Simulation summary

When Fᵢ in rhombohedral bismuth triselenide is calculated with r²SCAN+rVV10 with HSE06 band edges (remark: a lower state may be missing; this method missed its lab check), the maximum stable charge state is 1 e and the lower limit of the stable charge states is -1 e.